Calculated properties

Within DFT (r2SCAN), Ba3Sc2ZrSO8 (space group C2/m) (remark: doubtful: the cell and its end members may not have kept one structure) is found to have a ΔE<sub>mix</sub> vs. P-3m1 Ba<sub>3</sub>Sc<sub>2</sub>ZrO<sub>9</sub> and P-3m1 Ba<sub>3</sub>Sc<sub>2</sub>ZrS<sub>9</sub> of 15.51 meV per atom.